Calculated properties

Q: What does BEEF-vdW give for a (10-10)-oriented hexagonal cobalt monoxide surface in P6<sub>3</sub>mc (14.9 Å thick film) (remark: not the ground state)?
A: The net magnetization is 0.94 μ_B/atom.